Crystal	Symmetry	Method	Remark	Result	observed
trigonal TiSe2O7	P3	r2SCAN+rVV10	-	crystallographic density D_x 3.70 g/cm3; formation energy with respect to competing phases 21 meV atom⁻¹; cohesive energy 4.52 eV/atom	-
hexagonal Pd3Li2K	P6/mmm	PBEsol	-	resistivity of a square wire of width 8 nm at 300 K 14.1 μΩ·cm	-
monoclinic FeSeS	P21/c	HSE06	-	computed band gap E_g 1.87 eV	-
tetragonal FeNi2LiO4	I4/mmm	r2SCAN+U	-	largest atomic magnetic moment 3.95 μ_B; magnetic polarization J 0.00 T; energy gain of the FM state over the most stable alternative spin configuration -128 meV per magnetic atom	-
trigonal In2S3	-	r²SCAN	-	clamped-ion dielectric permittivity ε(∞) 6.84	In2S3 (β, I41/amd): electronic permittivity = 6.5 (300 K, n-type)
orthorhombic Nb3Ag2TeS6	Amm2	r²SCAN	-	crystallographic density D_x 5.70 g/cm3; formation energy with respect to competing phases -27 meV atom⁻¹; cohesive energy 4.72 eV/atom; density of states at the Fermi energy 0.33 per eV per atom	-
YCoIrB2	I-4m2	r²SCAN	-	heat of formation -0.65 eV/atom	-
RbMg4Sb3	P4/mmm	r2SCAN+rVV10	-	heat of formation -0.60 eV/atom	-
monoclinic NbRb2SbO6	P21/m	r²SCAN	-	heat of formation -2.18 eV/atom	-
CaGa2I4	C2/m	r2SCAN+rVV10	-	heat of formation -0.96 eV/atom	-
BaMgNi4P4	P4/mmm	r2SCAN, for the best-conducting or the mean polarisation	above a zero of ε1 at 1.86 eV that is too damped to count	energy of the lowest-lying plasmon mode for the most conducting or the mean polarization 16.86 eV	-
tetragonal NiTiNa2H6	P4/mmm	r2SCAN+rVV10	the magnetic order is undecided	magnetic moment 0.07 μ_B/atom	-